[PBE0-D3(BJ)/SMD//B3LYP-D4 with 12 explicit outer waters] the aqueous equilibrium [Ce(H2O)8]³⁺ + C7H5O2⁻ ⇌ [Ce(C7H5O2)(H2O)7]²⁺ + H2O, ligand, in any protonation state: benzoate (remark: the same calculation in ωB97M-V/SMD missed its lab check; the method's mean absolute error on like measurements is 3.3 log units): log10 K_assoc at T = 25 °C = 3.9
[PBE0-D3(BJ)/SMD//B3LYP-D4 with 12 explicit outer waters] ligand-exchange equilibrium [Ce(H2O)8]³⁺ + C6H12NO4⁻ ⇄ [Ce(C6H12NO4)(H2O)4]²⁺ + 4 H2O in aqueous medium, ligand, in any protonation state: bicinate (remark: the same calculation in ωB97M-V/SMD missed its lab check; the method's mean absolute error on like measurements is 3.3 log units): log10 K_assoc at T = 25 °C = 10.4